DFT results

AlVMn2 (space group Fm-3m, no. 225); r²SCAN; misfit strain for the best simple symmetry-preserving match to Ge(001): 6.3 %